Ruddlesden-Popper Eu3Ti2O7: theory against experiment

Lattice constant c: calculated: PBE+U 20.4 Å | measured: 20.28 Å (Sr3Ti2O7 type)
Lattice constant a: calculated: PBE+U 3.94 Å | measured: 3.899 Å (Sr3Ti2O7 type)